According to DFT (r2SCAN), a Ga dangling bond (backed by three N) with Si in place of the Ga near the interface of Al2SiO5 on GaN(0001) (0.8 Å into the GaN from interface 1, the Ga face, (0001), of GaN against Al2SiO5) (remark: one site in one model; not checked against measurements) has a passivation reaction energy (negative if exothermic) exchanging atoms with Si and α-Ga (Fermi level at mid-gap of GaN) of 0.00 eV.

According to hybrid DFT (HSE06), a Ga dangling bond (backed by three N) with Si in place of the Ga near the interface of SiO2 on the polar faces of Al0.25Ga0.75N (0.6 Å into the Al0.25Ga0.75N from interface 1, the metal face, (0001), of Al0.25Ga0.75N against SiO2) (remark: one site in one model; its depth differs with its charge; a hybrid's energy for a metal is a doubtful reference; not checked against measurements) has a passivation reaction energy (negative if exothermic) exchanging atoms with Si and α-Ga (Fermi level at mid-gap of Al0.25Ga0.75N) of -0.37 eV.